Calculated properties

A neutral S vacancy (next to 1 Pt and 2 Sn) in a sheet of Sn2PtS6 (27-atom cell, from the pure elements) was studied in r2SCAN+rVV10 (remark: doubtful: it includes the strain energy of another functional's geometry), where its defect formation enthalpy ΔH_f equals 2.24 eV. Within DFT-HSE06, the (001) surface plane of orthorhombic Mn3P (Cmcm) (6.9 Å film) (remark: not the ground state; doubtful: it includes the strain energy of another functional's geometry) is found to have a surface energy γ of 0.50 J/m2. monoclinic La4N2SSe2 (C2/m) was studied in DFT-PBEsol (remark: doubtful), where its average high-frequency dielectric constant equals 8.132 and its long-wavelength refractive index n_∞ averaged over polarisation directions equals 2.852. Within TASK, the (001) surface plane of alpha-CV2 (10.0 Å film) is found to have a vacuum work function of 2.57 eV. Within SevenNet-0 (machine-learned potential), Ta7NbPb (Imm2) is found to have a polycrystalline transverse sound velocity of 1.216 km/s and a Debye temperature from elastic constants of 155.1 K. monoclinic Ti8C3N2 (C2/m) was studied in DFT (LDA) (remark: doubtful: it includes the strain energy of another functional's geometry), where its E_f equals -1.25 eV/atom. Within optB88-vdW, Cl substituting for Te (next to 6 Sb) in GeSb2Te4 (R3m) (1 in 28) (remark: doubtful: it includes the strain energy of another functional's geometry) is found to have an energy of substitution of -0.66 eV. The (101) surface plane of tetragonal Ir2AuSi2 (I4/mmm) (6.9 Å film) was studied in DFT-r2SCAN, where its surface energy γ equals 2.06 J/m2. orthorhombic Fr3MnO4 (Imm2) was studied in r2SCAN+rVV10, where its calculated width of the largest electronic gap close to E_F equals 1.969 eV and its calculated highest occupied to lowest unoccupied eigenvalue gap equals 1.969 eV. Within optB86b-vdW, monoclinic Nb2Zr2B3 (C2/m) is found to have an average DOS within approximately ±0.4 eV of the Fermi level of 0.451 states/eV per atom. Te substituting for Cl in LuWO4Cl (P-1) (1 in 4) was studied in DFT-PBEsol, where its net spin magnetic moment per cell equals 1 μB and its maximum atom-resolved spin moment equals 0.579 μB. Ni5Pd3Au6Al2 (C2) was studied in DFT-r2SCAN, where its mean separation ⟨d⟩ between palladium and its 12 closest neighbors equals 2.744 Å and its mean separation ⟨d⟩ between nickel and its 12 closest neighbors equals 2.723 Å.